First-principles data

DFT-r2SCAN gives SmPS (space group Pnma) (T/K = 600) a lattice thermal conductivity (a) of 3.2 W/(m K), a lattice thermal conductivity (b) of 4.1 W/(m K) and a lattice thermal conductivity (c) of 1.7 W/(m K).
r2SCAN+U gives Ni4MgO8 (space group R-3m) a highest mode slope of 2.0 cm-1/GPa, a highest mode Gruneisen parameter of 0.33, a least Gruneisen parameter of modes from 50 cm-1 of 0.05 and a bulk modulus of 106 GPa.